Calculated properties

PET-MAD-S 1.6 (machine-learned potential) run on B₂CW₂ (Imm2) finished: heat of formation = 0.27 eV atom⁻¹
r2SCAN run on Hg₂STe₂Zn (I4̄m2), (100)-oriented surface, 10.9-Å-thick slab finished: E_surf = 0.21 J m⁻²
r2SCAN run on CrNa₂ScSe₄ (P2/m), neutral V_Na (site 1 of 2), 32-atom supercell finished: average outward relaxation of the first-neighbor shell around the defect = 0.018 Å, max. displacement of host atoms = 0.084 Å
PBEsol run on NbSbZr (Pnma), (100)-oriented surface, 11.0-Å-thick slab finished: N(E) within ~0.2 eV of EF = 0.733 states/eV per atom